Compound  Case  Functional  Remark  Result
a free-standing (101) film of 6 cation layers cut from tetragonal (P42/nmc) ZrO2  indexed on a 3.6 × 3.6 × 5.2 Å cell, bare, doped with 1 Ti for Zr per 45 Å² cell, dopants in the outermost cation layer  PBEsol on r²SCAN+rVV10 geometries  not checked against measurements  E_sol (from rutile TiO2, releasing m-ZrO2) 0.190 eV per Ti; doping-induced shift of the dopant-side vacuum level relative to the far-side vacuum level -0.10 eV
free-standing (101) slab of tetragonal (P42/nmc) HfO2 with 6 cation layers  indexed on a 3.6 × 3.6 × 5.2 Å cell, bare, doped with 1 Ti for Hf per 45 Å² cell, dopants in the middle layers  LDA on r²SCAN+rVV10 geometries  not checked against measurements  E_sol (from rutile TiO2, releasing m-HfO2) 0.193 eV per Ti; magnitude of the doping-induced change in the vacuum-level step 0.01 eV